{"formula": "Li3HfV2S6", "sg": "C2/m", "xc": "r²SCAN", "net magnetization [μB/atom]": 0.00}